Computed values

Formula  Symmetry  System  Theory  Remark  Result
reduced-density amorphous InGaZnO4 (ρ = 4.75 g cm⁻³)  -  O atom (bonded to 1 In, 1 Ga and 1 Zn; 2.80 Å from the defect) at interstitial H (charge -1; as a hydroxyl; nearest metals Zn at 2.5 Å, Zn at 2.5 Å, Zn at 3.2 Å, Ga at 3.6 Å and In at 3.6 Å)  LAK on r2SCAN geometries  such values missed their lab check; a learned potential made the glass; metals trap two of the electrons, and in HSE06 such forms are almost never as stable as charge +1  oxygen-17 quadrupolar coupling C_Q 3.57 MHz
SiO2  P3_121  α-quartz type, relaxed shear deformation along [2-1-10] on (01-11)  RPBE  the indices depend on the axes' setting, which may be turned 180° about c from the usual one  shear component of the Cauchy stress at an imposed shear strain of 33.2% 13.8 GPa; shear component of the Cauchy stress at an imposed shear strain of 35% 13.5 GPa
unsupported (001) nanosheet comprising 6 cationic layers of orthorhombic Pca21-HfO2  -  polar c axis, 1 H2O adsorbed on each surface per 26 Å² cell, surfaces labeled by the as-cut polarization  LDA on r2SCAN+rVV10 geometries  not checked against measurements; the film left that phase as it relaxed, and what it became depends on the search  slab energy in excess of the bulk crystal and free H2O at 0 K, divided by the total area of both surfaces 0.581 J/m^2; total energy referenced to the bulk monoclinic (P21/c) crystal and isolated H2O molecules at T = 0 K 206.9 meV per cation
clean, 2×1-reconstructed (001) face of silicon  -  band of the symmetric B-H stretch of BH2 bonded to two Ge (one mode per cell) at the reacting site after the step BH3(g) → BH2* + H* (at the two atoms of one dimer (bare Ge and bare Ge)), 2.4 nm² per periodic cell  GGA-PBEsol  the product may have lower forms  average length of the stretching bonds 1.210 Å
Ru(0001) at a terrace loading of 4.0 Cl/nm²  -  etch step *RuOCl2 + *Cl → RuOCl3(g) (the Ru is an adatom, and takes Cl from the terrace), 1.01 nm² slab cell  r2SCAN+rVV10  not checked against measurements; the saddle may be that of another motion  Ea 0.57 eV; energy barrier of the back reaction from the adsorbed products 0.15 eV
the reaction H2O* → OH* + H* on Mo(110) precovered with 10.7 F per nm²  -  1.12 nm² cell  harmonic transition-state theory on rev-vdW-DF2  this method missed its lab check on clean surfaces' barriers; the layer has a lower arrangement that the search missed; the barrier may be too high, as the path starts above the reactants' lowest state; any barrier to entering the layer is left out  log10 of the reactive sticking coefficient at 300 °C, neglecting site blocking by the layer -1.8